Computed values

* PuGe2 (C2/c), ε_[001] = +1.5%, uniaxial: PBEsol (remark: doubtful: the cells may differ in a second way, such as a distortion that only some of them made, so their differences needn't come from the stated change) mean density of states in a window of roughly ±0.4 eV centred on E_F 2.106 states/eV per atom, E_strained − E_unstrained 0.044 meV per atom, σ (uniaxial, tension positive) 0.786 GPa
* K2SrSb2O7 (I4/mmm): optB88-vdW formation energy per atom -1.99 eV/atom
* ZrVO4 (P2/c), spins ferromagnetic: PBEsol mean density of states in a window of roughly ±0.4 eV centred on E_F 0.344 states/eV per atom, spin polarization near E_F 95.19 %, largest local spin magnetic moment μ_spin 0.954 μB
* SC16 GaAs, +2.4% (001) biaxial strain, out-of-plane dimension fixed: GAM theoretical bandgap energy 0.00 eV; vs experiment: unstrained GaAs (phase not stated): band gap 1.4 eV (n+ layer, rounded value)
* InGa2 (I4/mmm): vdW-DF3-opt1 formation energy per atom 0.04 eV/atom
* Mg2In2O5 (P63/mmc): MACE-MPA-0 (machine-learned potential) G_VRH 41.86 GPa, Hill-averaged Young's modulus 112.7 GPa, elastic constant C11 192.4 GPa, elastic constant C12 134.0 GPa, elastic constant C13 68.55 GPa, elastic constant C33 186.4 GPa
* PbSi3 (Pmmn): PBEsol mean atomic volume 24.2 A^3/atom
* In8AsP3Sb4 (C2): SOGGA11 (remark: doubtful: the gap is so narrow that the bands may be inverted) hole effective mass (harmonic mean over directions) 0.058 m0